YB₆ in Pm3̄m, No. 221
functional: rev-vdW-DF2
unit-cell parameter a: 4.087 Å
measured: a = 4.08 Å (CaB6 type)

V6O13 in C2/m
functional: LAK
net magnetization: 0.2 μB/atom